Simulation summary

When Cd on La's site in La4Mg3W3O18 (P-1) is calculated with r²SCAN, against HSE06's band edges, the cadmium acceptor binding energy relative to the top of the valence band is 1.41 eV and the distance of the deepest charge transition level from the closer band edge is 1.41 eV.